First-principles data

crystal; system; method; remark; energy relative to the polar form [meV per 5-atom cell]
α-phase In2Se3 monolayer; at -1% biaxial strain, in a form with sixfold metals and the middle anion centred (AbCaB), on the polar form's lattice; r²SCAN+rVV10; not checked against measurements; 49.43
In2S3 analogue of monolayer α-In2Se3; at -2% biaxial strain, in a form with sixfold metals and the middle anion moved towards a lower metal, on the polar form's lattice; r²SCAN+rVV10; not checked against measurements; -84.55
Ga2Se3 analogue of monolayer α-In2Se3; in a form with sixfold metals and the middle anion moved along a lattice vector, on its own relaxed lattice; r²SCAN+rVV10; not checked against measurements; 25.41